With B2GP-PLYP-D3(BJ)//ωB97X-D3(BJ), we obtain for the gas-phase dissociative ionization e⁻ + MoO2Cl2(NHMe2) → MoOCl2(NHMe2)⁺ + O + 2 e⁻ (remark: not checked against measurements) a 0 K thermochemical threshold energy of 13.01 eV.

With r2SCAN ΔSCF on r2SCAN+rVV10 geometries, we obtain for a surface O atom (bonded to H and 3 Mg, and to Mo of the adsorbate; 0.1 Å above the adsorbate-free surface's top heavy atom; one of 2 alike) beside the adsorbed product of the step O-H* + MoO2Cl2 → O-MoO2Cl* + HCl on hydroxylated MgO(111) surface with 13.1 bridging OH groups per nm² (adsorbed at an areal density of 1.09/nm²) (remark: its lab check passed, but had no case like this; the product may have lower forms) an O 1s BE (vs. E_vac of the adsorbate-free surface, one-point calibration to experiment) of 534.38 eV, an O 1s chemical shift referenced to the substrate's own O 1s line of 2.15 eV, an initial-state contribution to the substrate-referenced oxygen 1s binding-energy shift of 1.69 eV and a final-state contribution to the O 1s core-level shift relative to the substrate peak of 0.46 eV.

With ωB97M-V//ωB97X-D3(BJ), we obtain for the dissociation of PtO3⁻ into PtO2⁻ and O in the gas phase (remark: not checked against measurements) a dissociation energy (T = 0 K) of 2.63 eV.

Calculations on In on Ga's site in beta-Ga2O3 [C2/m] (on the 4i site with 6 O neighbours at a mean 2.00 Å) with r²SCAN yield a d_min(In–O), q = 0 of 2.07 Å and a distance of the In atom from the lattice site, charge 0 of 0.05 Å.

With HSE06, we obtain for Mo-site Rh in free-standing 2H-MoS2 single layer (remark: such values missed their lab check) a (2+/+) double donor level above the valence band of -0.18 eV, a (2+/+) double donor level below the conduction band of 2.41 eV, an absolute (+2/+1) transition level (vacuum level = 0) of -6.56 eV, a (+/0) donor level above the valence band of 0.83 eV, a (+/0) donor level below the conduction band of 1.40 eV and an absolute (+1/0) transition level (vacuum level = 0) of -5.55 eV.

With PBEsol, we obtain for Gd-doped wurtzite GaN with Gd on 8.33% of cation sites ((0001) layer biaxially strained by -3%, one quasi-random Ga44Gd4N48 structure, one polar domain) (remark: not checked against measurements) a piezoelectric tensor element e33 of 0.48 C/m2, a piezoelectric tensor element e31 of -0.68 C/m2, a piezoelectric tensor element e15 of -0.48 C/m2 and a thin-film piezoelectric stress constant e31,f (clamped) of -0.83 C/m2.

Calculations on a free-standing wire, 0.8 nm across and running along [2-1-10], of Ru [P6_3/mmc, hexagonal] (10 atoms/cell, 300 K, I ∥ wire axis) with RPBE on rescaled r2SCAN geometries (remark: not checked against measurements; functionals differ widely on its moments) yield a ballistic conductance at E − EF = -0.2 eV of 8.20 G₀, a ballistic conductance at E − EF = -0.1 eV of 8.10 G₀, a ballistic conductance at E − EF = +0.1 eV of 11.3 G₀ and a ballistic conductance at E − EF = +0.2 eV of 9.78 G₀.

Calculations on the point defect Os_Si in 4H-SiC (at the h site of Si, total magnetic moment 0 μ_B for q = 0 and 1 μ_B for q = -1) with HSE06 (remark: such barriers missed their lab check, and real ones can be far lower) yield a classical electron capture barrier at charge 0 from the configuration coordinate diagram of 0.01 eV and a Marcus activation energy for electron capture by the defect in charge state 0 of 0.01 eV.

With r2SCAN+rVV10, we obtain for monoclinic HfO2 (P21/c) alloyed with La and Nb at 3.12% and 3.12% of the metal sites, respectively (unstressed, disorder represented by a single Hf30LaNbO64 quasirandom cell) (remark: not checked against measurements) a B_VRH of 177 GPa and a G_VRH of 100 GPa.

With r2SCAN on r2SCAN+rVV10 geometries, we obtain for the reaction Si-O + H2O → Si-OH + H-O of one molecule with one Si-O bond in P-doped silica glass (PSG, atomic P/Si = 1/8, Si32P4O74 supercell) (for cleavage of one 1.62 Å bond selected for a low transition-state energy, where the attacked Si has 4 O neighbors and the departing O has 2 Si neighbors, with an Si–O–Si angle of 132°) (remark: barely checked against measurements; the glass is a bond-switching model; probably about 0.2 eV too low, to judge by coupled cluster on molecules) a ΔE‡ (relative to the separated gas molecule and glass) of 0.41 eV and an activation energy relative to the molecule's lowest-energy state next to the bond of 0.84 eV.

Calculations on a onefold-coordinated O dangling bond (one Si neighbour) near the interface of SiO2 on Si(001), model 2 (3.8 Å into the a-SiO2 layer from interface 2, EF at EV(Si), reference: H2 molecules) with HSE06 (remark: one site in one model; its depth differs with its charge; not checked against measurements) yield a formation energy of the charge state -1 defect from the hydrogen-passivated site of 2.77 eV.

With r²SCAN, we obtain for layered hexagonal (held flat) Al0.67Sc0.33N with B on 4.17% of the cation sites (stress-free, one quasi-random Al30Sc16B2N48 cell) (remark: not checked against measurements) a cell length a of 3.405 Å and a cell parameter c of 4.351 Å.